Simulation summary

formula; space group; case; functional; remark; electron affinity [eV]
Zn₂Cd₃S₃Te₂(010) slab; Cm, no. 8; 6.3 Å thick film; HSE; -; 3.49
Al₃GaN₂P₂(11-20) slab; P3m1, no. 156; 5.2 Å thick film; HSE; -; 3.70
CdLiBO₃(001) slab; P-1, no. 2; 11.0 Å thick film; HSE; -; 2.59
SnHfO₄(010) slab; P2/c, no. 13; 11.5 Å thick film; HISS; -; 3.37
ZrS₂Br₂; P-1, no. 2; two-dimensional (2D) nanosheet, 2L; r2SCAN+D3(BJ); -; 4.58
InAgMg₂Se₄(010) slab; Cm, no. 8; 8.5 Å thick film; r2SCAN+rVV10; -; 4.13
CsAgCl2; P4/nmm; (100) surface, 9.9 Å film; HSEsol; -; 2.57
Cs2CaClI3; Immm; (010) surface, 12.1 Å film; HSE; -; 1.44
GdO₂(010) slab; C2/m, no. 12; 7.8 Å thick film; r²SCAN; -; 1.09
InGeS₃; -; two-dimensional (2D) nanosheet; HISS; -; 4.07
HgMnRb₂Cl₆(100) slab; Fm-3m, no. 225; 14.4 Å thick film; HISS; not the ground state; 4.98
SnInI₃(001) slab; C2/m, no. 12; 11.6 Å thick film; HSE; -; 3.56